{"compound": "trigonal Al3P4Tl", "space_group": "P3m1", "method": "HSE06", "conduction-band effective mass [m_0]": 0.40}
{"compound": "rhombohedral BrCaPSr", "space_group": "R3m", "system": "keeping the SrCaAsBr lattice", "method": "HSE06", "theoretical bandgap energy [eV]": 2.49}
{"compound": "Ba2CuO3", "space_group": "Immm", "system": "+1% uniaxial strain along [001]", "method": "PET-MAD-S 1.6 (machine-learned potential)", "V/N [A^3/atom]": 17.0}
{"compound": "ScAsSe", "space_group": "I4/mmm", "method": "r²SCAN", "V/N [A^3/atom]": 19.7}
{"compound": "monoclinic O2RbSb", "space_group": "C2/c", "method": "PBEsol", "θD from elastic constants [K]": 207.9}
{"compound": "orthorhombic MoN3Y", "space_group": "Ama2", "method": "HSE06", "wavenumber of the lowest-lying optical phonon at the Brillouin zone centre (negative if imaginary) [cm^-1]": 79.19}
{"compound": "tetragonal Au2CuSn", "space_group": "P4/mmm", "method": "r²SCAN+SOC", "DOS within ~0.2 eV of EF [states/eV per atom]": 0.297, "⟨vF⟩ [10⁵ m/s]": 10.63}
{"compound": "Ba2CoZnO2Se2", "space_group": "P3m1", "method": "PBEsol", "remark": "not the ground state", "wavenumber of the lowest-lying optical phonon at the Brillouin zone centre (negative if imaginary) [cm^-1]": 50.70}
{"compound": "monoclinic CNRu2Ti2", "space_group": "Pm", "method": "LDA", "formation enthalpy [eV per atom]": -0.67}
{"compound": "rhombohedral AsLa2Te", "space_group": "R3m", "method": "PBEsol", "formation enthalpy [eV per atom]": -1.57}
{"compound": "monoclinic Ba2O6YZr", "space_group": "C2/m", "method": "HSE06", "remark": "without LO-TO splitting", "highest phonon wavenumber at q = 0 (without LO–TO splitting) [cm^-1]": 731}
{"compound": "tetragonal BKO2", "space_group": "I-42d", "measured": "BKO2 (phase not stated): formation enthalpy = -995 kJ/mol (single crystal, 298.15 K, extrapolated from K2O-B2O3 mixtures of lower K2O content, solution calorimetry)", "method": "r²SCAN", "formation enthalpy [eV per atom]": -2.25}